We ran r2SCAN ΔSCF on r2SCAN+rVV10 geometries on a surface Ru atom (bonded to H and 9 Ru; level with the adsorbate-free surface's top heavy atom) beside intact adsorbed SiH2(NEt2)2 on adsorbate-free Ru(0001) (adsorbed at an areal density of 0.63/nm²) (remark: its lab check passed, but had no case like this; at best metastable, as a reacted form is lower) and found that its core-level Ru 3d5/2 binding energy (from the Fermi level, calibrated to one measured line) is 279.66 eV, its core-level Ru 3d5/2 binding-energy shift (relative to the substrate's own line) is -0.33 eV, its initial-state part of the Ru 3d5/2 shift (relative to the substrate's own line) is -0.28 eV and its final-state (screening) part of the Ru 3d5/2 shift (relative to the substrate's own line) is -0.05 eV.